Formula & Symmetry & Case & Functional & Result \\
\hline
monoclinic CaYCuTe$_{3}$ & No. 11 & (010) facet, 4.2 Å film & HSE06 & E$_{surf}$ 0.43 J/m^2 \\
TaNiGe & Pnma & - & LDA & computed band gap 0.00 eV \\